## ZnMgO2 (space group #166)
PBE results
remark: doubtful: it includes the strain energy of another functional's geometry
relative energy E_rel (reference: Pmm2 structure): 25.42 meV per atom

## PZT 50/50 (Pb2ZrTiO6) (space group #99)
revPBE results
remark: doubtful: it includes the strain energy of another functional's geometry
relative energy E_rel (reference: Pmm2 structure): -6.88 meV per atom